Computed values

- bare (110) surface of In₀.₅Ga₀.₅As, etch step *AsH + HF(g) → F (on 1 In) + *AsH-H (HF splitting its H-F bond; once the site has reacted with 1 HF), 1.46 nm² cell: r²SCAN+rVV10 (remark: the alloy is an ordered stand-in) length of the newly formed As–H bond in the product 1.52 Å